Within r²SCAN, the (11-21) β-Nb2N surface is found to have a work function of 4.08 eV.
Within r²SCAN, the (0001) trigonal Pt6Cu2Zn surface [P-31m] is found to have a work function of 5.52 eV.
Within r²SCAN, the (20-1) monoclinic Fe2Pt3Al surface [P2_1/m] is found to have a work function of 4.89 eV.
The (001) surface of MoSb2S [P-1] was studied in r²SCAN, where its work function equals 4.68 eV.